Calculated properties

With r²SCAN+SOC, we obtain for a Ta-for-vanadium substitution in ZrV$_2$B$_2$ (I4/mmm, #139) (1 out of 10) a substitution energy of 0.68 eV.